RPBE gives Si-site Cl at the symmetric tilt grain boundary with (114) boundary plane and [1-10] tilt axis in C11b WSi₂ (1 solute atom per 0.82 nm²) (remark: not checked against measurements) a segregation energy at the most stable site, relative to a substitutional site in bulk WSi₂ (negative = favorable segregation) of -1.75 eV.